With harmonic transition-state theory on optB88-vdW//rev-vdW-DF2, we obtain for the ring-opening step cyclo[C(O)CHCHCHCHCH]* -> CHCHCHCHCHCO* on the Rh(100) surface (remark: the same calculation in rev-vdW-DF2 missed its lab check on barriers) a lg(k_fwd/s⁻¹) at 200 °C of 2.5, a lg(k_fwd/s⁻¹) at 300 °C of 4.4, a lg(k_fwd/s⁻¹) at 400 °C of 5.7 and a lg(k_rev/s⁻¹) at 300 °C of 7.1.
Calculations on a surface O atom (bonded to H and Si, and to Nb of the adsorbate; donating an H bond to O; 0.1 Å below the adsorbate-free surface's top heavy atom) beside intact adsorbed NbCl5 on OH/H-terminated Si(100)-(2×1) (one of each per dimer, all OH on the same side of the dimer row) (adsorbed at an areal density of 0.85/nm²) with r2SCAN+rVV10 (remark: the surface is metastable, as it has a lower form) yield a bonded O–H distance of 0.99 angstrom, a bonded O–Si distance of 1.73 angstrom, a bond length between surface O and adsorbate Nb of 2.19 angstrom and a H-to-acceptor separation in the H bond donated to oxygen of 1.75 angstrom.
With harmonic transition-state theory on r2SCAN+rVV10//rev-vdW-DF2, we obtain for cleavage of Si2H6* to 2 SiH3* on Co/Si-terminated CoSi(100) at 4.3 PF3 nm⁻² precoverage (1.17 nm² surface supercell) (remark: the same calculation in rev-vdW-DF2 missed its lab check on clean surfaces' barriers; the barrier may be too high, as the path starts above the reactants' lowest state; a lower path, on which other bonds change too, may exist; the slab's lower magnetic state isn't used) a lg(k_fwd/s⁻¹) at 200 °C of -6.2, a lg(k_fwd/s⁻¹) at 300 °C of -3.2, a lg(k_fwd/s⁻¹) at 400 °C of -1.1, a log10 of the reverse rate coefficient in s⁻¹ per surface site at 300 °C, for unit coverages of the reacting species of -11.8 and a log10 γ (reaction probability per gas-phase collision with the surface, no blocking by the layer, 300 °C) of -8.9.
Calculations on a Cl atom (in Cl4W; bonded to W) of the adsorbed product of the step O-H* + WCl5 → O-WCl4* + HCl on hydroxylated monoclinic HfO2(-111) surface (2.3 terminal OH/nm², 2.3 bridging OH/nm²) (adsorbed at an areal density of 0.76/nm²) with PBEsol ΔSCF on r2SCAN+rVV10 geometries (remark: not checked against measurements; the product may have lower forms) yield a Cl 2p3/2 core-electron binding energy shift (ΔCEBE) relative to Cl bound to H in an isolated HCl molecule of -3.90 eV.